Calculated properties

ScPd3Au3 (#148), (0001) face, 9.3 Å thick film; r²SCAN+SOC (remark: doubtful: it includes the strain energy of another functional's geometry); surface energy per unit area 1.17 J/m²
In4SbTe3 (#139), (100) face, 15.3 Å thick film; PET-OMAD-S (machine-learned potential); surface energy per unit area 0.23 J/m²
NaSnF2Cl (#11), (110) face, 10.0 Å thick film; DFT (LDA) (remark: doubtful: it includes the strain energy of another functional's geometry); surface energy per unit area 0.58 J/m²
Pd8AuIn2 (#12), (100) face, 13.4 Å thick film; DFT-PBEsol; surface energy per unit area 1.60 J/m²
Ti5Ru4Al (P4/mmm), (101) surface, 12.0 Å film; DFT-HSE06 (remark: doubtful: it includes the strain energy of another functional's geometry); surface energy per unit area 2.78 J/m²
AgCd2GaSe4 (#121), (100) face, 9.0 Å thick film; DFT-PBEsol; surface energy per unit area 0.57 J/m²
Fe5Pt4Pd (#123), (110) face, 7.6 Å thick film; PET-OMat-S (machine-learned potential); surface energy per unit area 2.12 J/m²
W6Ag (C2/m), (001) surface, 10.5 Å film; EAM (force field); surface energy per unit area 3.28 J/m²